Calculated properties

Formula & Space group & System & Theory & Remark & Result \\
\hline
trigonal MoWN$_{2}$ (molybdenum tungsten nitride) & No. 156 & SL with (m, n) = (2, 2) & LDA (VWN) & - & electronic density of states near the Fermi level (within about 0.4 eV) 0.373 states/eV per atom \\
rhombohedral HfSn$_{3}$Se$_{8}$ (hafnium tin selenide) & No. 166 & - & MACE-MPA-0 (machine-learned potential) & - & ΔE$_{f}$ -0.58 eV atom⁻¹ \\
Hg2PbGeO6 & R32 & 2 + 2 superlattice & DFT-PBEsol & - & computed VBM–CBM gap 0.00 eV \\
orthorhombic WSiGe & No. 65 & SL with (m, n) = (1, 1) & r2SCAN+D3(BJ) & - & electronic density of states near the Fermi level (within about 0.4 eV) 0.153 states/eV per atom \\
trigonal AlGaN$_{2}$ (aluminum gallium nitride) & No. 156 & SL with (m, n) = (2, 2) & PBE0@PBE & - & computed VBM–CBM gap 4.77 eV \\
Ti2MoWCN & No. 44 & 1/1 superlattice & DFT-r2SCAN & - & D$_{calc}$ 8.833 g/cm3; mean nearest-neighbour distance 2.046 angstrom; unit cell dimension a 4.169 angstrom; lattice parameter b 4.299 angstrom; c 8.425 angstrom; average distance between Mo and its 3 nearest neighbours 2.122 angstrom \\
rhombohedral VTaC$_{2}$ (vanadium tantalum carbide) & No. 166 & - & DFT-PBE & - & volume per atom 10.2 Å3/atom \\
HfTiN & Cmmm & 1 + 1 superlattice & DFT-PBE & - & average distance between Hf and its 3 nearest neighbours 2.222 angstrom \\
orthorhombic FeSeS & No. 31 & - & DFT-PBEsol & - & directional harmonic mean hole mass ⟨1/m$_{h}$*⟩⁻¹ 0.750 m_e \\
tetragonal Cu$_{3}$TeSe & No. 99 & SL with (m, n) = (1, 1) & DFT-PBEsol & - & computed VBM–CBM gap 0.00 eV \\
tetragonal LaPt$_{2}$AlSi (lanthanum platinum aluminum silicide) & No. 129 & - & optB88-vdW & doubtful: it includes the strain energy of another functional's geometry & ΔE$_{f}$ -1.09 eV atom⁻¹ \\
NiBr$_{2}$ (nickel bromide) & - & atomically thin sheet, bilayer, one layer rotated by 180°, Br over deeper-lying Br & DFT (LDA) & - & net magnetic moment μ 0.67 μ_B/atom \\
Eu4SeSTe2 & No. 123 & 1/1 superlattice & PET-OMat-S (machine-learned potential) & - & compression modulus 37 GPa \\
monoclinic In$_{3}$AlAs$_{4}$ (indium aluminum arsenide) & No. 8 & - & DFT-PBEsol & - & volume per atom 26.8 Å3/atom \\
hexagonal Ti$_{2}$PI & No. 187 & - & PET-OMat-S (machine-learned potential) & - & ΔE$_{f}$ -0.68 eV atom⁻¹ \\
Bi2S3 & - & sheet, two layers, parallel, S over a deeper S & PBE+D3 & - & EA 5.49 eV \\
tetragonal TiSnO$_{4}$ (titanium tin oxide) & No. 113 & SL with (m, n) = (2, 2) & rigid-ion Morse (force field) & - & volume per atom 11.2 Å3/atom \\
trigonal MnFeNi$_{2}$Ge$_{2}$ (manganese iron nickel germanide) & No. 164 & SL with (m, n) = (1, 1) & optB86b-vdW & - & ΔE$_{f}$ -0.20 eV atom⁻¹ \\
C & - & atomically thin sheet, bilayer, parallel stacking, C over C & DFT (LDA) & doubtful & work function φ 4.50 eV \\
TiNbCuRuAl4 & No. 115 & 2/2 superlattice & PET-OMAD-S (machine-learned potential) & - & volume per atom 14.8 Å3/atom \\
WS$_{2}$ (tungsten sulfide) & - & atomically thin sheet, bilayer, 180° twist, S on top of S & DFT-PBE & - & EA 3.83 eV \\
orthorhombic W$_{2}$HfTiO$_{8}$ (tungsten hafnium titanium oxide) & No. 47 & SL with (m, n) = (1, 1) & DFT-r2SCAN & - & electronic density of states near the Fermi level (within about 0.4 eV) 0.589 states/eV per atom \\
Li2HfV & Pmmm & - & PET-OMAD-S (machine-learned potential) & - & ΔE$_{f}$ 0.43 eV atom⁻¹ \\
CuAu-ordered Ga2PAs & P-4m2 & - & GFN1-xTB (tight binding) & - & volume per atom 23.2 Å3/atom \\